Computed values

amorphous InGaZnO4, O atom (bonded to 2 In and 2 Ga; 3.44 Å from the defect) at interstitial H (charge -1; as a hydroxyl; nearest metals Zn at 2.2 Å, Zn at 2.3 Å, Ga at 2.4 Å, In at 2.7 Å and In at 3.0 Å) / LAK on r2SCAN geometries (remark: such values missed their lab check; a learned potential made the glass; it may ionize in a larger cell; metals trap two of the electrons, and in HSE06 such forms are almost never as stable as charge +1; includes a lasting rearrangement of the glass) / quadrupole coupling C_Q of ¹⁷O: -1.79 MHz